Simulation summary

With DFT (PBEsol), we obtain for the Ga_Al defect in In₂AlP₃ in P3̄m1 (1 in 4) a DOS near EF (about ±0.4 eV) of 0.416 states/eV per atom.
With r2SCAN+rVV10, we obtain for PtPdSi in Amm2 a DOS near EF (about ±0.4 eV) of 0.190 states/eV per atom.